Calculated properties

| Formula | Symmetry | Case | Theory | Remark | Result | measured |
|---|---|---|---|---|---|---|
| Al2NP | P3m1 | neutral P vacancy, under -2% of biaxial strain in the (0001) plane (on the ordered crystal's own axes), 36-atom cell | GGA-PBEsol | - | total spin moment ms of the cell 0.925 Bohr magnetons; maximum local spin moment 0.099 Bohr magnetons | - |
| Ge9Si7 | Pm | - | GGA-PBEsol | - | calculated occupied-unoccupied gap 0.159 eV | - |
| HfTiGeSi₃ | - | thin (100)-oriented layer, ~9 Å thick, indexed on the ordered crystal's axes, outermost Ge replaced by Sn | LDA | - | calculated electronic band gap 0.00 eV | - |
| CdZrN₂ | R3̄m, No. 166 | (101̄0) slab, 5.7 Å thin film | GGA-PBE | - | WF 3.73 eV | - |
| rock-salt CdO | - | neutral O vacancy, 32-atom supercell | GGA-PBEsol | doubtful: the average over energy may be far from the value at the Fermi level itself, and can even change the other way | near-Fermi-level density of states (DOS, window half-width ≈ 0.4 eV) 0.041 states/eV per atom | - |
| hexagonal CdTe | - | Al atom occupying a Cd lattice site, 1 out of 18 | PET-OMat-S+D3(BJ) (machine-learned potential) | - | substitution energy E_sub 0.31 eV | - |
| C54-TiSi₂ | - | (001) slab, 4.3 Å thin film | LDA | - | WF 4.22 eV | TiSi2 (Fddd): work function 3.95 eV |
| Ga2AsP | Cm | (010) surface, 5.9 Å film | GGA-PBE | - | electron affinity χ 4.51 eV | - |
| Si₂CO₆ | C222, No. 21 | - | r²SCAN | doubtful: it includes the strain energy of another functional's geometry | E_form -2.27 eV/atom | - |
| YAlO₃ | R3̄c, No. 167 | - | HSE06@PBE | - | calculated min. direct gap 7.011 eV | - |
| TiSb₂ | I4/mcm, No. 140 | - | GGA-PBE | - | calculated electronic band gap 0.00 eV | - |
| SnS | Pnma, No. 62 | (010) slab, 6.0 Å thin film | GGA-PBEsol | - | electron affinity χ 4.27 eV | SnS (Pnma): electron affinity 3.65 eV (single crystal, 300 K, XPS and IPES) |